Calculated properties

formula  system  functional  remark  result
gaseous In(Me-amd)2  name: bis(N,N'-dimethylacetamidinato)indium  ωB97M-V//ωB97X-D3(BJ)  not checked against measurements  adiabatic electron affinity E_ea 1.42 eV
gaseous Zn(allyl)2  name: bis(allyl)zinc  CCSD(T)//ωB97X-D3(BJ)  not checked against measurements  adiabatic electron affinity E_ea 0.01 eV; vertical electron detachment energy of the anion 0.76 eV
gaseous Mo(NCMe)2  name: bis(acetonitrile)molybdenum  ωB97M-V//ωB97X-D3(BJ)  not checked against measurements; the ion may have a lower form  adiabatic electron affinity E_ea 1.23 eV
gaseous Mg(Me-amd)  name: (N,N'-dimethylacetamidinato)magnesium  ωB97M-V//ωB97X-D3(BJ)  not checked against measurements  adiabatic electron affinity E_ea 0.55 eV
gaseous AgCl  name: silver monochloride  r2SCAN-D4//ωB97X-D3(BJ)  -  adiabatic electron affinity E_ea 1.66 eV
gaseous WI6  name: tungsten hexaiodide  r2SCAN-D4//ωB97X-D3(BJ)  not checked against measurements; the neutral has a lower form; this method's vertical and adiabatic electronic energies are in an impossible order, so at least one is poor  adiabatic electron affinity E_ea 3.95 eV
gaseous Cr(CO)4  name: tetracarbonylchromium  PBE0-D3(BJ)//ωB97X-D3(BJ)  -  adiabatic electron affinity E_ea 1.81 eV
gaseous Ge(OH)(iPr-amd)  name: (N,N'-diisopropylacetamidinato)(hydroxo)germanium  B2GP-PLYP-D3(BJ)//ωB97X-D3(BJ)  not checked against measurements; the ion is at best metastable; a dipole-bound anion wouldn't show in this basis  EA_ad (rearranged anion structure) -0.07 eV